formula, symmetry, theory, isochoric specific heat at 298 K [J/(g K)]
Mg14CoFeO16, P4/mmm, r2SCAN+U, 0.840